First-principles data

r²SCAN predicts that $\mathrm{Va_{Si}}$–$\mathrm{C_{Si}}$ in zinc blende Si$_{0.5}$Ge$_{0.5}$ in F-43m, cubic (ordered alloy, q = -1, point group Cs) (remark: the ground state's spin is unsure; the cell may be too small) has a mean distance from C to 4 Ge neighbours (for the defect's C, 64-site cell, one k-point) of 2.101 Å and a net spin moment of 1 μB.